Calculated properties

r2SCAN+rVV10 gives C₃₂H₂₄N₂O₈Rh₂ (space group #12) an electron density of states mass of 5.6 m_e, an effective density of conduction states at 300 K of 3.3e+20 per cm³, a distance to the next conduction band of 0.43 eV, a hole mass of 2.5 m_e, a hole density of states mass of 8.1 m_e and an effective density of valence states at 300 K of 5.7e+20 per cm³.
r²SCAN gives Sr3PtIn (space group C2/m) an absorption of a small sphere in water (400 to 700 nm) of 34 μm²/μm³ and an absorption of a small sphere in water (700 to 1350 nm) of 7.6 μm²/μm³.
r²SCAN gives Mo₅NiIr₄ (space group #123) a plasma frequency of 6.23 eV, a rms Fermi velocity of 5.84 ×10⁵ m/s, a resistivity times mean free path of 8.34 ×10⁻¹⁶ Ω m², a lowest plasma frequency of 4.22 eV, a highest plasma frequency of 7.03 eV and a resistivity times mean free path along best axis of 6.57 ×10⁻¹⁶ Ω m².
r²SCAN predicts that Co₂Sn₃S₃ (space group #148) has a band centre from the valence band top (filled shells, S 3p) of -4.28 eV.
r2SCAN+rVV10 gives LaMgAuTe₃ (space group #11) a quadrupole coupling size (Mg) of 1.02 MHz and a highest NQR line (Mg) of 0.290 MHz.
r²SCAN gives Mn₆GaGe (space group #187) a magnetisation of 0.61 T and a spin polarisation at Fermi level of -32 %.
r²SCAN predicts that Ca3Ag8In (space group R3m) has a states at the Fermi level per eV per atom of its element (Ca 3d) of 0.42, a states at the Fermi level per eV per atom of its element (Ag 4d) of 0.043, a states at the Fermi level per eV per atom of its element (In 5s) of 0.064 and a states at the Fermi level per eV per atom of its element (In 5p) of 0.83.
r²SCAN gives PdPt₃Zn (space group #11) a states at the Fermi level per eV per atom of its element (Pd 4d) of 1.01, a states at the Fermi level per eV per atom of its element (Pt 5d) of 1.40 and a states at the Fermi level per eV per atom of its element (Zn 3d) of 0.010.
r2SCAN+rVV10 gives Yb(IO₃)₃·2H₂O (space group #2) an elastic constant (C24) of 3.7 GPa, an elastic constant (C25) of 1.7 GPa, an elastic constant (C26) of 4.2 GPa, an elastic constant (C34) of -8.9 GPa, an elastic constant (C35) of 5.3 GPa and an elastic constant (C36) of -3.7 GPa.
r²SCAN gives Zr₂Rh (space group #63) a volume of 19 Å³/atom.
r²SCAN gives ThCo5 (space group P6/mmm) a colour CIELAB (L*) of 84, a colour CIELAB (a*) of -1, a colour CIELAB (b*) of 3 and a colour CIELAB (C*) of 4.
r2SCAN+rVV10 predicts that YPO4·2H2O (space group C2/c) has a gap slope with pressure of 96.1 meV/GPa, a theoretical gap slope with log volume of -7.44 eV, a theoretical least direct gap slope with log volume of -7.23 eV and a hydrostatic bulk modulus of 77.4 GPa.
r²SCAN gives Mn₂PdPt₃ (space group #26) a volume of 15 Å³/atom.
r2SCAN+rVV10 shifted to the HSE06 gap gives InSbI₄ (space group #12) a refractive index at 589 nm (at 29° from a) of 2.94, a refractive index at 589 nm (at 42° from c) of 3.03 and a refractive index at 589 nm (along b) of 3.25.
r²SCAN gives NiPd3Pt4 (space group C2/m) a resistivity times mean free path along worst axis of 9.68 ×10⁻¹⁶ Ω m² and a spin polarisation of current of 19 %.
r²SCAN gives 6H-perovskite LiBa₃Os₂O₉ a field gradient Vzz (Li) of 0.02 ×10²¹ V/m².